First-principles data

r²SCAN+rVV10 predicts that the (112̄0) AlSbSeZn surface in R3m has an E_surf of 0.56 J/m². HSE06 gives AgInTe₄Zn₂ in I4̄2m a calculated VBM–CBM gap of 1.47 eV. r2SCAN predicts that half-Heusler NiSbY has a r2SCAN electron-phonon coupling constant λ at a doping of 0.1 holes per atom of 0.21, a logarithmic average frequency of the Eliashberg function α²F(ω) from r2SCAN with 0.1 doped holes per atom of 16.8 meV, an anisotropic T_c at a doping of 0.1 holes per atom (r2SCAN) of 0.0 K and a SC transition temperature (r2SCAN, hole-doped, 0.1 h⁺/atom) of 0.0 K. Boltzmann equation in r²SCAN gives MgO₅V₂ in Cmcm a ratio of coherence conductivity κ_c to total lattice thermal conductivity κ_L at room temperature (BTE with the r2SCAN functional) of 6.98 % and a r2SCAN BTE mode-averaged phonon linewidth normalized by frequency at room temperature of 2.61 %. r2SCAN gives GeO₈Zr₃ in I4̄2m a heat of formation of -3.27 eV/atom. r2SCAN predicts that GaGeTi in Cmcm has a heat of formation of -0.45 eV/atom. r2SCAN predicts that Fe₅P₄Ti₃ in Pm has an average volume per atom of 12.2 Å³/atom. r²SCAN+rVV10 predicts that the (101) Sn₂Zr surface in Fddd has a WF of 4.20 eV. r2SCAN predicts that Fe₄HfZr in F4̄3m has a heat of formation of -0.23 eV/atom. r2SCAN predicts that the (112̄) CdCuGaS₃ surface in Cm has an E_surf of 0.54 J/m². MPB, on r²SCAN with the gap of HSE06 gives GaKTe₂ in I4̄2d a smallest centre-to-centre separation of a waveguide pair at λ = 1550 nm of 1535 nm. r²SCANh gives As₂La₄O₉ in P1 a heat of formation of -2.89 eV/atom. linear response in r²SCAN predicts that Ga₃Ho₂Si in P6/mmm (spin-orbit: if heavy) has an electron-phonon mass enhancement parameter λ of 0.48. r2SCAN predicts that AlNi₈Si₂ in R3̄c has an average volume per atom of 10.8 Å³/atom. r²SCAN, from the Fermi surface gives Bi₂Li₂Sr in P4/nmm a mean plasma energy ħω_p of 4.76 eV. r²SCAN+rVV10 gives the (01-12) surface of As3Se2 in R-3m a WF of 4.85 eV. B3LYP gives tetragonal barium molybdate(VI) a calculated min. direct gap of 5.94 eV, a calculated fundamental gap including spin–orbit effects of 5.93 eV, a theoretical density of 4.72 g/cm³ and a decomposition energy (negative if stable) of -183 meV/atom. When it is measured, the optical gap is 4.3 eV (scheelite, powder, solid-state synthesis at 900 C, crystallite size 154 nm, UV-Vis absorption), the optical gap is 4.5 eV (scheelite, powder, ball-milled 5 h at 500 rpm, crystallite size 24 nm, UV-Vis absorption) and the density is 4.975 g/cm³ (scheelite). r2SCAN predicts that CrCuS₄V in Imma has an average volume per atom of 17.1 Å³/atom. r2SCAN gives Bi₂IrO₆ in P4₂/mnm a heat of formation of -1.01 eV/atom. r²SCAN+rVV10 predicts that Ge₇Ni₁₆Sc₆ in Fm3̄m has a hyperbolic bandwidth of 0.00 eV, a C*_ab of 5, a perceptual lightness L* of 77, a color coordinate a* of 1, a CIELAB yellow-blue coordinate b* of 5 and a lowest plasma energy E_p over electric-field directions of 2.95 eV. r2SCAN gives the (010) Ca₂NdO₆Ta surface in P2₁ an E_surf of 1.34 J/m². HSE06 gives half-Heusler niobium iron antimonide a calculated min. direct gap of 2.13 eV. r2SCAN gives the (010) Ag₂GeS₃TeZn surface in Cm an ionization potential of 5.91 eV. derived from AMSET without the carriers' screening of phonons (r²SCAN's bands fitted to HSE06's, with spin-orbit coupling), and from the phonons' Boltzmann equation (r²SCAN+rVV10) gives Zn4SeS3 in Pmm2 (temperature: 600, bands: hse06, carriers: holes, doping: 19) a figure of merit zT at 600 K and optimal hole doping, with κ_l scaled from its 300 K value of 0.041.